Computed values

ilmenite-type LiNbO₃, rhenium-on-niobium substitution (ReNb), site fraction 1/8
functional: SevenNet-0 (machine-learned potential)
substitution energy E_sub: 3.92 eV

InAl2N2As (Cm), neutral Al vacancy (site 1 of 4), 36-atom cell, from the pure elements
functional: r²SCAN+SOC
remark: doubtful: it includes the strain energy of another functional's geometry
formation energy E_f: 3.08 eV

Ca1 O4 Ti2 (Cmcm, no. 63), barium-on-titanium substitution (BaTi), site fraction 1/12
functional: PBEsol
density of states within about 0.4 eV of the Fermi energy: 0.398 states/eV per atom

Bi1 Ru1 Sc2 (P4/mmm, no. 123)
functional: r2SCAN
formation energy from the elements: -0.60 eV per atom

Mn1 Rh1 Zr2 (110) surface (P4/mmm, no. 123), 9.0 Å thick
functional: MACE-MPA-0 (machine-learned potential)
surface formation energy: 1.69 J/m²

As1 Fe1 Se1 (110) surface (P2₁/c, no. 14), 11.8 Å thick
functional: PBEsol
magnetic moment per atom: 0.06 μB per atom

F8 Mg1 Sr1 Zn2 (Cmmm, no. 65)
functional: PET-MAD-S 1.6 (machine-learned potential)
average volume per atom: 13.0 A^3/atom

La2PdGa (P4/mmm), (110) surface, 5.1 Å film
functional: LDA
remark: doubtful: it includes the strain energy of another functional's geometry
surface formation energy: 0.90 J/m²

B2 N1 P1 (110) surface (Pmc2₁, no. 26), 5.0 Å thick
functional: HSE12
IP: 6.08 eV

Ga4Al4N7As (Cm), neutral O interstitial, 32-atom cell, from the pure elements
functional: HSE06
remark: doubtful: it includes the strain energy of another functional's geometry
formation energy E_f: -0.69 eV

HfTi4MoN6 (C2/m)
functional: r²SCAN+D3(BJ)
density of states within about 0.4 eV of the Fermi energy: 0.394 states/eV per atom

Al1 Cu1 Sc2 (P4/mmm, no. 123), neutral aluminum vacancy (VAl), 32-atom host supercell, chemical potentials taken from the elemental phases
functional: HSE06
remark: doubtful: it includes the strain energy of another functional's geometry
formation energy E_f: 2.08 eV

Zr4CoPd (P4/mcc)
functional: PBEsol
remark: without LO-TO splitting
highest optical phonon frequency at Γ: 230 1/cm

Ca3FeN3 (Cmcm), (010) surface, 9.9 Å film
functional: HSE06
calculated band gap: 1.06 eV

ordered Cd₀.₂₅Zn₀.₇₅Se₀.₇₅Te₀.₂₅ (11-20) surface (P3m1, no. 156), 6.2 Å thick
functional: HSE06
calculated smallest direct gap: 2.760 eV

Cr1 Ge1 Ta1, (10-10) film, thickness ≈ 12 Å, indices referred to the ordered cell, W substituted for the outermost Ta
functional: HISS
density of states within about 0.2 eV of the Fermi energy: 0.256 states/eV per atom
spin polarisation in the vicinity of the Fermi level: -6.12 %
max. atomic spin moment m_s: 3.145 μB